At the r²SCAN+rVV10 level, La2ZnNiS6 in #14 shows a ΔE_f of -1.52 eV atom⁻¹.
According to r²SCAN, RuB3 in #164 has a ΔE_f of -0.19 eV atom⁻¹.